Computed values

MgSiPAs [I212121] by BEEF-vdW => mean electron effective mass 0.36 m_e
CsLiTeBr5Cl [P1] by LAK => mean electron effective mass 1.59 m_e